First-principles data

ordered Mg0.25Cd0.75Te in P-43m, start: r²SCAN, carriers: electrons by G0W0 from r2SCAN, with spin-orbit coupling where it matters, averaged at 300 K -> average electron effective mass m_e* from G0W0 0.14 m0